## Fe3Ga [No. 139]
r²SCAN results
shortest Fe–Fe distance: 2.53 angstrom
nearest-neighbour bond length d(Fe–Ga): 2.53 angstrom